crystal, space group, system, method, density [g/cm³], volume change from the perfect crystal with as many sites (uncertain by 0.5 points or more) [%]
cobalt monosilicide, "P2_13, no. 198", "randomly located oxygen interstitial defects (O_i), defect-to-lattice-site ratio 3.1:100, initial spin moments aligned parallel", DFT (PBEsol), 6.70, 3.4